According to PET-MAD, harmonic, on a structure that the potential relaxed and DFT didn't, Mg<sub>2</sub>O(CN<sub>2</sub>) [R-3m] has a MLIP-predicted lowest ω<sub>opt</sub>(Γ) (< 0 if imaginary) of 132 cm-1, a MLIP highest zone-center phonon frequency without the non-analytical correction of 2180 cm-1, a lowest cell-doubling zone-boundary phonon frequency (MLIP, imaginary modes shown as negative) of -32 cm-1, a frequency of the most unstable phonon mode with a machine-learned interatomic potential (negative, or 0 if all modes are stable) of -32 cm-1 and a highest phonon frequency from a machine-learned interatomic potential of 2299 cm-1.
At the DFT (r2SCAN) level, Co<sub>3</sub>Ni<sub>6</sub>Pd<sub>2</sub>H<sub>5</sub> [P-3m1] shows a bulk modulus B of 201 GPa.